Computed values

When polar orthorhombic (Pca21) Hf0.5Zr0.5O2 with La on 12.5% of the cation sites and Nb on 12.5% of the cation sites (stress-free, one quasi-random Hf12Zr12La4Nb4O64 cell) is calculated with DFT-PBEsol (remark: not checked against measurements), the orientationally averaged ε<sub>∞</sub> is 5.51. When gaseous HfF(NMe2)3 (name: tris(dimethylamido)fluorohafnium) is calculated with B2GP-PLYP-D3(BJ)//ωB97X-D3(BJ) (remark: not checked against measurements), the IE_v is 8.08 eV and the adiabatic ionization energy is 7.27 eV. We ran DFT-PBEsol on the tetragonal polymorph of HfO<sub>2</sub> (P42/nmc) with 6.25% of its cations replaced by Y, one cation plane normal to the polar phase's b axis being filled before the adjacent one is started, and 1.56% of its O sites left vacant to balance the charge (fully relaxed Hf<sub>30</sub>Y<sub>2</sub>O<sub>63</sub> supercell) (remark: the tetragonal cell is distorted, and is tetragonal only on average) and found that its smallest of the three pseudocubic lattice parameters is 5.074 Å, its middle pseudocubic lattice parameter is 5.080 Å and its longest pseudocubic lattice constant is 5.154 Å. When the removal of one surface atom as Ni(g) on initially clean NiSi(010) (Pnma setting, b the shortest axis) after adsorption of 10.6 H/nm² (cell area 1.13 nm²) is calculated with r²SCAN+rVV10 (remark: not checked against measurements; a rebuilt layer, which a real surface needn't reach; an upper bound; the starting surface has a lower form), the E<sub>rem</sub>, lowest value among the sites found, any ligands sourced from the surface is 5.70 eV. When gaseous S(OH)(OiPr)⁻ (doublet, rearranged, anion of: hydroxo(isopropoxo)sulfur) is calculated with ωB97X-D3(BJ), the smallest S–O separation is 1.571 Å. We ran ωB97M-V//ωB97X-D3(BJ) on gaseous MoMeCl3 (name: trichloro(methyl)molybdenum) and found that its energy change of the cation on relaxation from the neutral geometry is -0.22 eV and its negative-ion energy change on relaxing from the neutral's geometry is -0.79 eV. We ran r²SCAN+rVV10 on (Ca, Ti)-codoped w-GaN with Ca on 16.7% and Ti on 16.7% of cation sites ((0001) epitaxial film, +2% biaxial strain, alloy modeled by one Ga<sub>32</sub>Ca<sub>8</sub>Ti<sub>8</sub>N<sub>48</sub> SQS) (remark: not checked against measurements) and found that its open-circuit LA velocity along c, v<sub>L</sub>^D is 6.85 km/s. We ran transition-state theory on optB88-vdW//r²SCAN+rVV10 on AlCl3 adsorbed on clean W(110) surface (supercell area 1.13 nm², p<sub>gas</sub> = 10 Pa) (remark: not checked against measurements) and found that its log10 of the equilibrium fractional coverage of the molecular (non-dissociated) precursor state at 250 °C, ignoring its reactions is 0.0.